{"compound": "As1 In6 P4 Sb1", "space_group": "P3m1", "system": "germanium substituting for arsenic (GeAs), 1 out of 4", "method": "mBEEF", "remark": "doubtful: the moment doesn't fit the electron count, so bands are partly filled on this k-mesh", "calculated gap between the highest occupied and lowest unoccupied levels [eV]": 0.000}
{"compound": "Hf-Rh-Zn compound Hf₅Rh₄Zn", "space_group": "P4/mmm", "method": "MACE-MPA-0 (machine-learned potential)", "mean atomic volume [Å^3/atom]": 17.6}
{"compound": "hafnium zirconium niobium nitride Hf₂ZrNbN₄", "space_group": "R-3m", "system": "(11-20) surface, thickness t = 4.7 Å", "method": "DFT-HSE06", "WF [eV]": 3.42}
{"compound": "As1 Ba2 Ge1 Pt6(10-10) surface", "space_group": "R-3m", "system": "thickness t = 7.7 Å", "method": "DFT-r2SCAN", "mean NN distance [Å]": 2.604, "vertical distance between the film's topmost and bottommost nuclei [Å]": 6.653, "shortest nearest-neighbor distance [Å]": 2.333}
{"compound": "SrNiCuZn", "space_group": "R3m", "system": "Al substituting for Zn, 1 in 8", "method": "MACE-MPA-0 (machine-learned potential)", "energy of substitution [eV]": -0.49}
{"compound": "CoBiAsO5", "space_group": "P-1", "system": "Mg substituting for Bi, 1 in 4", "method": "DFT-r2SCAN", "net spin magnetic moment per cell [μB]": 13, "maximum atom-resolved spin moment [μB]": 2.800}
{"compound": "Pt1 Se3 Te1 V1", "space_group": "Pm", "system": "isolated sheet, 1-layer", "method": "rVV10", "remark": "doubtful", "WF [eV]": 5.14}
{"compound": "Sr3V2O8", "space_group": "R-3m", "system": "In substituting for Sr (10-fold site), 1 in 6", "experiment": "undoped Sr3V2O8 (rhombohedral, R-3m): optical gap = 3.85 eV (fundamental absorption boundary, optical absorption)", "method": "DFT-HSE06", "remark": "doubtful", "calculated widest gap in the density of states around E_F [eV]": 1.821, "net spin magnetic moment per cell [μB]": 0.500, "maximum atom-resolved spin moment [μB]": 0.239}